Calculated properties

Ta2O5 [Fm-3m], (100) surface by r²SCAN -> ΔE_ads(H2O) at the r²SCAN level -0.95 eV
TaW3B4(001) [Pmm2, No. 25], slab: large by r²SCAN -> ΔE_ads(H2O) at the r²SCAN level -0.76 eV, ΔE_ads(NH3) at the r²SCAN level -1.23 eV, r2SCAN adsorption energy difference (H2O minus NH3) 0.47 eV
CoNi2(01-11) [P-3m1, No. 164], slab: large by r²SCAN -> ΔE_ads(H2O) at the r²SCAN level -0.43 eV, ΔE_ads(NH3) at the r²SCAN level -0.82 eV, r2SCAN adsorption energy difference (H2O minus NH3) 0.39 eV
IrPt12Ag13(31-42) [R-3, No. 148], slab: large by r²SCAN -> ΔE_ads(H2O) at the r²SCAN level -0.60 eV, ΔE_ads(NH3) at the r²SCAN level -1.26 eV, r2SCAN adsorption energy difference (H2O minus NH3) 0.66 eV